Computed values

PBEsol gives Si: silicon with 2 As added and 3 Si removed, structure e3ff12 a total energy change from the initial state of 0.00 eV.